At the GGA-PBEsol level, an isolated sheet of PtSSe (strained +1.2% along both in-plane axes) (remark: doubtful) shows a VBM depth below vacuum of 6.0 eV.
According to PET-OMAD-S (machine-learned potential), Zr3N2O3 [Cmcm, no. 63] (uniaxial strain ε = -0.5% along [001]) has a V/N of 14 Å³/atom.
At the r2SCAN meta-GGA level, Rh [Fm-3m] shows a stiffness matrix element C44 of 188.5 GPa, a νH of 0.260, a longitudinal wave speed cL in a polycrystal of 6.286 km/s, a polycrystalline transverse sound velocity of 3.581 km/s and a θD from elastic constants of 492.4 K. As measured, it has a C44 of 184 GPa (single crystal), a Poisson's ratio of 0.27, a longitudinal speed of sound of 6190 m/s, a transverse speed of sound of 3470 m/s and a Debye temperature of 500 K (fcc, calorimetric, low-temperature limit).
According to PET-MAD-S 1.6 (machine-learned potential), BAlP2 [P-4m2, no. 115] has a stiffness matrix element C44 of 96.13 GPa.
At the DFT-LDA level, Os [P63/mmc] (at 7.5 GPa) shows a density of states within about 0.2 eV of the Fermi energy of 0.563 states/eV per atom and a mean Fermi velocity ⟨vF⟩ of 8.371 10⁵ m/s.
According to r2SCAN meta-GGA, Cd2SeTe [C222, no. 21] (C222 ordering) has a V/N of 32 Å³/atom.
At the rigid-ion Morse (force field) level, Mg2Zn3O5 [R3m, no. 160] (uniaxial strain ε = -2% along [0001]) shows a V/N of 12 Å³/atom.
According to PBE+U, YFeVO4 [P21/m, no. 11] has a largest local spin magnetic moment μ_spin of 3.730 Bohr magnetons.
At the GFN1-xTB (tight binding) level, Sn7Si3 [R3m, no. 160] shows a wavenumber of the lowest-lying optical phonon at the Brillouin zone centre (negative if imaginary) of 24.69 1/cm.
According to GGA-PBE, HfZr2NbO8 [P-42m, no. 111] (at 7.5 gigapascals) (remark: doubtful) has a density of states within about 0.4 eV of the Fermi energy of 0.345 states/eV per atom.
At the SevenNet-l3i5 (machine-learned potential) level, Sr2ZrTiO6 [P4/mmm, no. 123] shows a stiffness matrix element C44 of 79.44 GPa.
At the GGA-PBE level, Mg3O2Se [P-3m1, no. 164] (at the lattice parameters of Mg3O2S) (remark: doubtful: differences from other cells or methods may come from unequal k-meshes, smearings or other settings) shows a G_Hill of 68.78 GPa, an isotropic Young's modulus in the Voigt–Reuss–Hill (VRH) scheme of 176.4 GPa, a stiffness matrix element C11 of 217.4 GPa, a stiffness matrix element C12 of 104.2 GPa, a stiffness matrix element C13 of 84.48 GPa and a stiffness matrix element C33 of 234.1 GPa.
At the PBE0@PBE level, ZnP4 [P41212] shows a calculated bandgap of 1.9 eV.
At the optB88-vdW level, PdCoNi2 [F-43m, no. 216] shows a magnetic moment per atom of 0.8 μB/atom.
According to DFT-LDA, LiNiAl2 [Fm-3m, no. 225] (at 8 gigapascals) has a wavenumber of the lowest-lying optical phonon at the Brillouin zone centre (negative if imaginary) of 255.9 1/cm.
According to GGA-PBEsol, Ga2Al2PAs3 [Cm] (remark: doubtful: it includes the strain energy of another functional's geometry) has a formation energy of -0.4 eV/atom.
At the DFT-LDA level, HfZr2TiO8 [Pmm2, no. 25] (at 5 gigapascals) shows a V/N of 10 Å³/atom.
According to MACE-MPA-0 (machine-learned potential), InAlO3 [R3, no. 146] has a wavenumber of the lowest-lying optical phonon at the Brillouin zone centre (negative if imaginary) of 137.6 1/cm.
At the WC level, Cu3Au-type Ag3Au shows a formation energy of 0.0 eV/atom.
According to GGA-PBEsol, Ta2PSbS2 [Cm, no. 8] (shear strain of +2.25% between the [010] and [100] directions) has a density of states within about 0.2 eV of the Fermi energy of 0.341 states/eV per atom.
According to GGA-PBE, β-quartz GeO2 [P6222] (remark: doubtful: it includes the strain energy of another functional's geometry) has a formation energy of -1.5 eV/atom. Measurements on GeO2 (phase not stated) find a formation enthalpy of -536.8 kJ/mol (298 K).
At the PBEsol+SOC level, cuprite cuprous oxide (remark: without LO-TO splitting) shows a maximum zone-center phonon frequency (no LO-TO splitting) of 651 1/cm. When Cu2O (Pn-3m) is measured, the highest zone-centre phonon is 79 meV (Γ4- (Γ15-) mode).
According to GGA-PBEsol, NbCrN2 [P-6m2, no. 187] (at the lattice parameters of NbVN2) has a density of states within about 0.2 eV of the Fermi energy of 0.662 states/eV per atom, a mean Fermi velocity ⟨vF⟩ of 2.229 10⁵ m/s, a degree of spin polarisation around EF of 46.90 % and a largest local spin magnetic moment μ_spin of 0.593 Bohr magnetons.
At the r2SCAN+rVV10 level, MoSn3S8 [R-3m, no. 166] (-2.4% (11-20) biaxial strain) shows a magnetic moment per atom of 0.2 μB/atom.
At the DFT-LDA level, B6P5N [Cm] (+3% shear strain between [100] and [010]) (remark: doubtful) shows an average electron effective mass of 0.36 m_0.
According to HSE06 hybrid DFT, Mg2TiGeO6 [R3, no. 146] (-3% (0001) biaxial strain) has a calculated smallest valence-to-conduction band gap at the same k-point of 5.322 eV.
According to PET-OMat-S (machine-learned potential), A15 triniobium aluminide (uniaxial strain ε = +1% along [110]) has a ΔE vs. the undeformed cell of 0.585 meV/atom and a σ_uniaxial (tensile > 0) of 0.999 GPa.
According to GGA-PBE, CrMnTe2 [Pmma] (started as Pmc21) has a density of states within about 0.2 eV of the Fermi energy of 0.580 states/eV per atom, a degree of spin polarisation around EF of 7.83 %, a largest local spin magnetic moment μ_spin of 3.853 Bohr magnetons and an energy relative to the Pmma phase of 0.000 meV/atom.
According to GGA-PBEsol, Mo3CrN4 [C2/m, no. 12] (uniaxial strain ε = +1.5% along [0001]) has a magnetic moment per atom of 0.0 μB/atom.
According to GGA-PBE, Mg2SSe [P-4m2, no. 115] (+1.2% (001) biaxial strain) has a V/N of 25 Å³/atom.
At the PET-OMat-S (machine-learned potential) level, Mn3Al [I4/mmm, no. 139] shows a V/N of 12 Å³/atom.
At the r2SCAN+D3(BJ) level, In3Ga2AlP6 [Cm, no. 8] (remark: doubtful: it includes the strain energy of another functional's geometry) shows a formation energy of -0.4 eV/atom.